DFT results

r²SCAN run on YAgAu₂Ga₂ (P3̄m1) finished: bulk modulus = 99 GPa
r²SCAN+rVV10 run on La₃BiPN (P2₁/m) finished: field gradient Vzz (Bi) = 26.4 ×10²¹ V/m², field gradient's asymmetry (Bi) = 0.37, quadrupole coupling size (Bi) = 269 MHz, highest NQR line (Bi) = 44.4 MHz, field gradient Vzz (P) = 0.64 ×10²¹ V/m², field gradient's asymmetry (P) = 0.03
r²SCAN run on Sr3Ag7In2 (R-3m) finished: plasma frequency = 3.38 eV, rms Fermi velocity = 4.44 ×10⁵ m/s, resistivity times mean free path = 22.2 ×10⁻¹⁶ Ω m², lowest plasma frequency = 3.30 eV, highest plasma frequency = 3.53 eV, resistivity times mean free path along best axis = 21.7 ×10⁻¹⁶ Ω m²
r²SCAN+rVV10 run on TlPbTmCl₆ (P3̄1c) finished: volume = 32 Å³/atom
r²SCAN+rVV10 shifted to the HSE06 gap run on Ra2H2Po (I4/mmm) finished: refractive index at long wavelengths = 2.35, electronic permittivity = 5.51, refractive index at 589 nm = 2.56, birefringence at long wavelengths = 0.000, birefringence at 589 nm = 0.062, onset of direct absorption at 1 per μm = 2.42 eV
r²SCAN run on double perovskite Ba₂EuNbO₆ (Fm3̄m), 151Eu Mössbauer effect finished: isomer shift against EuF3 (Eu) = 3.1 mm/s
r²SCAN run on PdRhIrO₆ (P3̄1c) finished: states at the Fermi level = 0.24 per eV per atom
r²SCAN+U run on CeMoBO₆ (P2₁/c) finished: nearest neighbours (B–O) = 1.33 Å, nearest neighbours (Mo–O) = 1.75 Å, nearest neighbours (Ce–O) = 2.42 Å